crystal & system & functional & remark & result \\
\hline
bixbyite La₂O₃ & substitutional Pd impurity at the La site (Pd_La), lattice site of multiplicity 8 and Wyckoff letter a, bonded to 6 O, bond lengths averaging 2.45 Å & r2SCAN with HSE06 band edges & less sure for a partly filled d or f shell; r2SCAN misplaces the host's 4f levels; a charge may not be stable; the host's gap may be too narrow & (+1/0) thermodynamic transition level above the valence band edge 2.14 eV; (+1/0) thermodynamic transition level below the conduction band edge 2.78 eV; (0/-1) thermodynamic transition level above the valence band edge 2.17 eV; (0/-1) thermodynamic transition level below the conduction band edge 2.75 eV; (-1/-2) thermodynamic transition level above the valence band edge 2.87 eV; (-1/-2) thermodynamic transition level below the conduction band edge 2.05 eV \\
NiCp(NO) adsorbed on Al/Ni-terminated NiAl(110) precovered with 12.8 Al per nm² & slab area 0.94 × 10⁻¹⁴ cm² per cell & rev-vdW-DF2 & the surface itself rearranges & net charge of the adsorbed species by Bader analysis -4.11 e; ΔWF on adsorption 0.03 eV; upper end of the adsorbate's harmonic vibrational spectrum 3133 cm-1 \\
initially bare ZrN(100), after adsorbing 28.6 H per nm² & reaction H(g) → H(surface), 0.84 nm² cell & rev-vdW-DF2//r2SCAN+rVV10 & not checked against measurements; a rebuilt layer, which a real surface needn't reach & average reaction energy from zero to this coverage -2.45 eV \\
O_i in a-InGaZnO₄ (quench rate 3 K/ps) & averaged over sites & HISS + transition-state theory with r2SCAN prefactors & a learned potential made the glass; not checked against measurements; it may sooner change its charge at some sites; a lower hop is often missed & log10 of the lowest-barrier hop rate per second, charge -2, spare oxide ion moving on, at 100 °C 2.2; log10 of the lowest-barrier hop rate per second, charge -2, spare oxide ion moving on, at 250 °C 5.2; log10 of the lowest-barrier hop rate per second, charge -2, spare oxide ion moving on, at 400 °C 6.9 \\
thermal ALD of ZrAl3 on Al-terminated D023-ZrAl3(110) from Zr(CH3O)(MeCp)2(CH3), then AlH3(N(CH3)3) & doses: 10 Pa for 2 s then 100 Pa for 10 s, with 5 s purges & a mean-field microkinetic model on rev-vdW-DF2 (worse than guessing on published processes) & this model missed its lab check; the model has no sink for the precursor's carbon, so any that stays limits growth; the cycles deposit an excess of the co-reactant's metal, with solid Al2O3 favoured; the co-reactant alone keeps depositing its own metal & net Al growth per cycle at 100 °C 6800 atoms/nm²; net Zr growth per cycle at 100 °C 0.00 atoms/nm²; net Al growth per cycle at 200 °C 900000 atoms/nm²; net Zr growth per cycle at 200 °C 0.00 atoms/nm²; net Al growth per cycle at 300 °C 8.6e+06 atoms/nm²; net Zr growth per cycle at 300 °C 0.00 atoms/nm² \\
HfO₂:Ca,Mo (3.12 and 3.12 cat%, respectively) in the monoclinic P21/c phase & zero pressure, one Hf₃₀CaMoO₆₄ SQS & hybrid DFT (HSE06) & not checked against measurements & smallest of the three pseudocubic lattice parameters 5.132 Å; middle pseudocubic lattice parameter 5.176 Å; longest pseudocubic lattice parameter 5.309 Å \\
amorphous Ru48Ta12N40 & melt-quenched & DFT (PBEsol) & some light atoms bonded to each other; a learned potential made the glass & separation of the closest pair of Ta atoms 3.00 Å; minimum Ta–N interatomic distance 1.91 Å; minimum Ta–Ru interatomic distance 2.56 Å; separation of the closest pair of N atoms 1.18 Å; minimum N–Ru interatomic distance 1.83 Å; separation of the closest pair of Ru atoms 2.41 Å \\
α-As₂Te₃ & substitutional Ca impurity at the As site (Ca_As), 4i Wyckoff site, 3 Te neighbours, mean distance 2.67 Å, chemical potentials set to the elemental phases & rev-vdW-DF2 with HSE06 band edges & not checked against measurements & formation energy with the Fermi level at midgap -2.65 eV; thermodynamically stable charge state at EF = E_VBM + Eg/2 -1 e \\